{"compound": "rhombohedral LuBi(BO3)2", "space_group": "R-3, #148", "method": "r²SCAN", "elastic constant (C15) [GPa]": -4.8}
{"compound": "YSc3In4", "space_group": "Pmma", "method": "r²SCAN", "mean Bader basin volume (Y) [Å³]": 17.9, "mean Bader basin volume (Sc) [Å³]": 14.1, "mean Bader basin volume (In) [Å³]": 31.6}
{"compound": "La2Zn2N3", "space_group": "C2/m", "method": "r²SCAN", "mean Bader basin volume (La) [Å³]": 18.7, "mean Bader basin volume (Zn) [Å³]": 13.6, "mean Bader basin volume (N) [Å³]": 14.1}
{"compound": "SrCa7Mn8O23", "space_group": "Pm", "method": "HSE06", "theoretical gap of one spin [eV]": 3.69}
{"compound": "monoclinic LaZnCl5", "space_group": "C2/c, #15", "method": "r2SCAN+rVV10", "mean Bader basin volume (La) [Å³]": 21.0, "mean Bader basin volume (Zn) [Å³]": 12.6, "mean Bader basin volume (Cl) [Å³]": 35.0}
{"compound": "K3TlCe2Se6", "space_group": "C2/m", "method": "r2SCAN+rVV10", "volume [Å³/atom]": 30.8}
{"compound": "tetragonal CaAgScF6", "space_group": "P4_2nm, #102", "method": "r²SCAN", "elastic constant (C11) [GPa]": 71.6, "elastic constant (C12) [GPa]": 60.7, "elastic constant (C13) [GPa]": 57.9, "elastic constant (C33) [GPa]": 119, "elastic constant (C44) [GPa]": 10.7, "elastic constant (C66) [GPa]": 54.7}
{"compound": "monoclinic KNaV2O6", "space_group": "C2/c, #15", "method": "r²SCAN", "energy of formation [eV/atom]": -2.54}
{"compound": "Ni2Mn3O8", "space_group": "C2/m", "method": "r2SCAN+U", "mean Bader charge (Ni) [e]": 1.38, "mean Bader charge (Mn) [e]": 1.99, "mean Bader charge (O) [e]": -1.09}
{"compound": "orthorhombic C3H10N2TeZn", "space_group": "Pbcm, #57", "method": "r2SCAN+rVV10", "electron density of states mass [m_e]": 0.72, "effective density of conduction states at 300 K [per cm³]": 1.5e+19, "distance to the next conduction band [eV]": 0.52, "hole mass [m_e]": 2.6, "hole density of states mass [m_e]": 5.3, "effective density of valence states at 300 K [per cm³]": 3e+20}
{"compound": "hexagonal ScPdZn", "space_group": "P-62m, #189", "method": "r²SCAN", "interband ε2 (3 eV)": 9.4, "interband ε2 (5 eV)": 8.4}
{"compound": "tetragonal Zr2RhIn", "space_group": "P4/mmm, #123", "method": "r²SCAN", "field gradient Vzz (Zr) [×10²¹ V/m²]": -1.05, "field gradient's asymmetry (Zr)": 0.00, "quadrupole coupling size (Zr) [MHz]": 4.47, "highest NQR line (Zr) [MHz]": 1.34, "field gradient Vzz (Rh) [×10²¹ V/m²]": -2.09, "field gradient's asymmetry (Rh)": 0.00}